Q: What does rev-vdW-DF2 with HSE06 band edges give for a Ca-for-Zn substitution in cubic ZnTe (using elemental reference phases for the atomic chemical potentials) (remark: not checked against measurements)?
A: The formation energy (EF = Eg/2) is -1.07 eV and the thermodynamically stable charge state at EF = E_VBM + Eg/2 is 0.00 e.